{"compound": "orthorhombic copper thiophosphate (Cu3PS4)", "space_group": "Pmn21", "system": "Sb substitutional on S (Sb_S) (site 1 of 3), 1 in 16", "method": "r2SCAN+D3(BJ)-ATM", "calculated widest gap near the Fermi level [eV]": 0.468, "calculated gap between filled and empty levels [eV]": 0.035}
{"compound": "InAl6Sb7", "space_group": "R3m", "system": "Ga substituting for In, 1 in 4", "method": "SG4", "calculated widest gap near the Fermi level [eV]": 0.841, "calculated gap between filled and empty levels [eV]": 0.841}
{"compound": "cubic F3HLi4", "space_group": "Pm-3m", "system": "neutral H monovacancy (V_H), 32-atom cell", "method": "HSE12s", "calculated widest gap near the Fermi level [eV]": 4.100, "calculated gap between filled and empty levels [eV]": 2.204, "net spin moment of the cell [μB]": 1, "largest spin moment on one atom [μB]": 0.017}
{"compound": "monoclinic K2S3Ti", "space_group": "C2/c", "system": "neutral Ti monovacancy (V_Ti), 24-atom cell", "method": "B3PW91", "calculated widest gap near the Fermi level [eV]": 2.908, "calculated gap between filled and empty levels [eV]": 2.908}
{"compound": "orthorhombic CdGe4Mg7O16", "space_group": "Cmm2", "system": "close pair", "method": "HSE06", "calculated widest gap near the Fermi level [eV]": 4.458, "calculated gap between filled and empty levels [eV]": 4.458, "interaction energy of the pair (negative for attraction) [eV]": -0.082}
{"compound": "orthorhombic silica (SiO2)", "space_group": "Ibam", "system": "Re substitutional on Si (Re_Si) (site 1 of 2), 1 in 12", "method": "r²SCAN", "calculated widest gap near the Fermi level [eV]": 2.921, "calculated gap between filled and empty levels [eV]": 1.278, "lab value": "undoped SiO2 (amorphous, fused silica): band gap 9.0 eV (298 K)"}
{"compound": "orthorhombic MgN4Ta2", "space_group": "Cmcm", "method": "PBEsol0", "calculated widest gap near the Fermi level [eV]": 1.835, "calculated gap between filled and empty levels [eV]": 1.835}
{"compound": "monoclinic O8P2SrTi", "space_group": "C2/c", "system": "Cl substitutional on O (Cl_O) (site 4 of 4), 3.12% Cl", "method": "PBEsol", "calculated widest gap near the Fermi level [eV]": 2.775, "calculated gap between filled and empty levels [eV]": 0.000, "lab value": "undoped O8P2SrTi (phase not stated): optical gap 3.6 eV (UV absorption edge, UV-Vis absorption)"}
{"compound": "ullmannite-type IrSSb", "system": "P substitutional on S (P_S), 1 in 8", "method": "r²SCAN", "calculated widest gap near the Fermi level [eV]": 1.415, "calculated gap between filled and empty levels [eV]": 0.000}
{"compound": "Ag2Zn2TeO6", "space_group": "C2/m", "system": "Cd substituting for Zn, 1 in 8", "method": "HSE06", "calculated widest gap near the Fermi level [eV]": 2.077, "calculated gap between filled and empty levels [eV]": 2.077}
{"compound": "orthorhombic GaPt2SbZr2", "space_group": "Fdd2", "system": "Bi substitutional on Sb (Bi_Sb), 1 in 4", "method": "B3PW91", "calculated widest gap near the Fermi level [eV]": 1.802, "calculated gap between filled and empty levels [eV]": 1.802}
{"compound": "zircon-type lutetium orthovanadate", "space_group": "I41/amd", "method": "PBE0", "calculated widest gap near the Fermi level [eV]": 5.244, "calculated gap between filled and empty levels [eV]": 5.244, "lab value": "band gap 3.8 eV (single crystal)"}